When bis(ethylbenzene)molybdenum adsorbed on a full inhibitor layer of (dimethylamino)trimethylsilane (bound by SiMe3(NMe2) + H* → SiC3H9* + C2H7N; 2.8 per nm²) on amorphous SiO2 with 4.1 OH per nm² (1.45 nm² cell) is calculated with transition-state theory on rev-vdW-DF2//r2SCAN+rVV10 (remark: not checked against measurements; one patch of a glass that a learned potential made; the slab has a lower form; with estimated vibrations), the common logarithm of k_des in s⁻¹ for the molecularly adsorbed species leaving intact at 150 °C is 12.4.

When an O vacancy holding one H in amorphous In-Ga-Zn oxide (In:Ga:Zn = 1:3:2) (charge +1, with H bonded to Ga at 1.80 Å, In at 2.04 Å, In at 2.25 Å, and 2.38 Å from the nearest O) is calculated with DFT-r2SCAN (remark: a learned potential made the glass; this method's wavenumbers just missed their lab check), the ω_max of H (harmonic) is 1213 cm-1 and the Bader charge of the hydrogen atom is -0.49 e.

We ran rev-vdW-DF2//r2SCAN+rVV10 on the removal of one surface atom as Cu(g) on initially bare Cu(110), after adsorbing 16.7 H per nm² (0.72 nm² cell) (remark: not checked against measurements; a rebuilt layer, which a real surface needn't reach; an upper bound) and found that its lowest-energy removal cost among the sites examined, any ligands taken off the surface is 3.69 eV.

We ran HSE06 on r2SCAN geometries on an H atom (neighbours In at 1.79 Å (which has 4 O), In at 2.14 Å (5 O); nearest O at 2.62 and 2.77 Å) at an O vacancy holding two H (charge +1; as two H on metals; the missing O was bonded to 2 In and 2 Zn; nearest metals In at 2.0 Å, In at 2.2 Å, Zn at 2.2 Å, Zn at 2.3 Å and Ga at 3.4 Å) in low-density amorphous InGaZnO4 (5.24 g/cm³) (remark: a learned potential made the glass; this form is never the stable one in HSE06) and found that its Ns↑ − Ns↓ in the atom's PAW sphere is 0.001 electrons.

We ran DFT-HSE06 on the carbon–nitrogen complex (C_O–N_O) in monoclinic HfO2 (charge +2, spin 1/2, on the O site with 3 Hf at a mean 2.08 Å and the O site with 3 Hf at a mean 2.08 Å, about C1 symmetry, nucleus: O with 4 Hf at 2.07 to 2.31 Å, 4.05 Å from the atom with the most spin) and found that its smallest-magnitude principal value of the ¹⁷O hyperfine tensor is -4.38 MHz, its principal component of A(¹⁷O) with the second-largest magnitude is -4.47 MHz, its oxygen-17 hyperfine interaction tensor eigenvalue farthest from zero is -11.7 MHz and its core-polarisation term of the isotropic ¹⁷O HFCC is 1.70 MHz.

We ran r2SCAN+rVV10 on AlN (wurtzite), Ca content 16.7% and Si content 16.7% of cation sites ((0001) film, biaxial strain ε = +3%, one Al32Ca8Si8N48 quasirandom cell, no domain walls) and found that its e33^clamped-ion is -0.34 C/m², its e33 − e33^(0), with e33^(0) the clamped-ion term is 2.03 C/m² and its C33 at fixed internal atomic coordinates is 391 GPa.

We ran LAK ΔSCF on r2SCAN geometries on an O atom (neighbours In at 2.08 Å (which has 5 O), In at 2.11 Å (5 O), In at 2.28 Å (6 O), In at 2.49 Å (6 O)) in amorphous In-Zn-O with In:Zn = 1:1 (sample 1, generated by quenching, no defect introduced) (remark: not checked against measurements; a learned potential made the glass) and found that its ΔEB(O 1s) with respect to the pristine-film O average is 0.07 eV.

We ran HSE06-D3(BJ)//r2SCAN+rVV10 on the reaction O-[C4H12NSi]* + MoO2Cl2 → O-MoOCl2(O[C4H12NSi])* at a full inhibitor layer of bis(dimethylamino)dimethylsilane (bound by SiMe2(NMe2)2 + H* → SiC4H12N* + C2H7N; 1.8 per nm²), less one molecule per cell, on amorphous Al2O3 with 7.2 OH/nm² (surface cell area 1.11 nm²) (remark: not checked against measurements; an unconfirmed saddle; one patch of a glass that a learned potential made; other bonds change too; the slab has a lower form) and found that its energy of the transition state with respect to the separated reactants is -0.26 eV and its barrier height measured from the adsorbed state is 1.29 eV.

When the [-12-10]-oriented step edge, as found on vicinal surfaces inclined toward (0001), on the (10-11) face of Ru (P63/mmc) (one-layer step derived from non-reconstructed vicinal (20-23), 10.8 Å terraces capped by a narrowly spaced plane pair, second most energetically favorable edge termination at the PBEsol level, its lowest-coordination site being Ru with 7 nearest neighbors, results for the Ru atom having 11 neighbors inside a 3.15 Å radius) is calculated with DFT-PBEsol, the z − z_bulk (z along the outward normal of the vicinal surface) is 0.04 Å, the average change from bulk in the lengths of bonds to neighboring atoms is -0.6 % and the centre of the occupied d band (εd − EF) is -3.13 eV.

When C2H6 adsorbed on Si-terminated MnP-type RhSi(011) (axes b < a < c) is calculated with rev-vdW-DF2 (remark: this method missed its lab check on binding energies), the harmonic-oscillator adsorption free energy at 10 Pa, 200 °C is 0.69 eV, the harmonic-oscillator adsorption free energy at 10 Pa, 300 °C is 0.88 eV and the harmonic-oscillator adsorption free energy at 10 Pa, 400 °C is 1.07 eV.

We ran rev-vdW-DF2 on the reaction Mo(C2H5)F* → Mo(C2H5)* + F* on Mo(110) (remark: this method missed its lab check) and found that its ETS − EIS, with the adsorbed reactant as initial state is 0.68 eV.

When the reaction AlH2(CH3)* → AlH(CH3)* + H* on Al/Co-terminated CoAl(110) is calculated with harmonic transition-state theory on r2SCAN+rVV10//rev-vdW-DF2 (remark: the same calculation in rev-vdW-DF2 missed its lab check on barriers; the slab's lower magnetic state isn't used), the log10 of the forward rate constant in s⁻¹ at 200 °C is 13.0, the log10 of the forward rate constant in s⁻¹ at 300 °C is 13.0, the log10 of the forward rate constant in s⁻¹ at 400 °C is 13.0, the log10 of the reverse rate coefficient in s⁻¹ per surface site at 300 °C, for unit coverages of the reacting species is 12.0 and the log10 of the reactive sticking coefficient at 300 °C is 0.0.

When the 4-formula-unit SrTiO3 perovskite supercell with 1 Ba substituted for Sr ((111) film clamped to the lattice of SrRuO3, space group Pm, pseudocubic axes a ≤ b ≤ c, single domain at 0 K and fixed strain) is calculated with DFT-PBEsol (remark: the same calculation in r2SCAN+rVV10 missed its lab check; functionals disagree over twofold along one direction; functionals disagree on how polar it is; for one orientation of the dopants; the cell is polar, so this may be a frozen ferroelectric's response; omits the quantum motion that keeps real SrTiO3 non-polar), the average static permittivity ⟨εs⟩ is 187, the static k value in the film thickness direction is 117, the a-axis static dielectric constant is 226, the static permittivity in the b direction is 167 and the static dielectric constant along c is 167.

When acid hydrolysis of the Si–N bond in the SiCN cluster model Si(OH)3-N(CH3)2 by aqueous H3O⁺ (3 extra explicit H2O, [etchant] = 1 M, associative pathway) is calculated with ωB97M-V/C-PCM//B3LYP-D4 (remark: this method missed its lab check), the Gibbs free energy of the reactant complex relative to the separated reactants at 25 °C is -34.0 kJ mol⁻¹, the first transition-state free energy referenced to the reactants at infinite separation (silicon–oxygen bond formation, 25 °C) is -24.0 kJ mol⁻¹, the ΔG(INT) vs. separated reactants (adduct, 25 °C) is -27.2 kJ mol⁻¹, the ΔG(separated reactants → TS2) for Si–N bond cleavage with 4 transfers of H at 25 °C is 6.6 kJ mol⁻¹ and the relative free energy of the product complex (PC) at 25 °C, with the sum of the isolated reactants set to zero is -103.3 kJ mol⁻¹.

When Fe on Ge's site in zinc-blende GeSi (F-43m) (ordered model, neutral, 1e20 defects/cm³) is calculated with HSE06 (partly with r2SCAN force constants) + T-matrix and Boltzmann transport (remark: the same calculation in r2SCAN missed its lab check; from a small supercell, whose images affect the defect strongly; the real, disordered material conducts heat much less well), the ⟨τph-def⁻¹⟩ at 0.5 THz (IFC perturbation only) is 0.011 ns⁻¹, the ⟨τph-def⁻¹⟩ at 1 THz (IFC perturbation only) is 0.18 ns⁻¹, the ⟨τph-def⁻¹⟩ at 1.5 THz (IFC perturbation only) is 0.97 ns⁻¹, the ⟨τph-def⁻¹⟩ at 2 THz (IFC perturbation only) is 3.6 ns⁻¹, the ⟨τph-def⁻¹⟩ at 3 THz (IFC perturbation only) is 33 ns⁻¹ and the ⟨τph-def⁻¹⟩ at 4 THz (IFC perturbation only) is 35 ns⁻¹.

When Mo(CO)6 adsorbed on a full inhibitor layer of ethanol (bound by EtOH → C2H5O* + ½ H2; 6.7 per nm²) on W (110), bare (surface cell area 1.48 nm²) is calculated with transition-state theory on optB88-vdW//r2SCAN+rVV10 (remark: not checked against measurements; it binds more strongly between the inhibitors; with estimated vibrations), the common logarithm of k_des in s⁻¹ for the molecularly adsorbed species leaving intact at 150 °C is 11.3, the common logarithm of k_des in s⁻¹ for the molecularly adsorbed species leaving intact at 250 °C is 12.3 and the common logarithm of k_des in s⁻¹ for the molecularly adsorbed species leaving intact at 350 °C is 13.0.